Au2O3 (space group Fdd2) by HSE06@PBE -> theoretical direct gap Eg,dir 2.804 eV
PbCaHf2O6 (space group P4/mmm) by HSE06@PBE -> theoretical direct gap Eg,dir 4.698 eV
W₂Mo₂Se₇Te (space group Pm), under biaxial strain of -1.5% in the (100) plane by HSE06@PBE -> theoretical direct gap Eg,dir 1.574 eV
4H-ZnS (space group P63mc), started as P63mc by HSE06 -> theoretical direct gap Eg,dir 3.283 eV; vs measured: band gap = 3.85 eV (4H)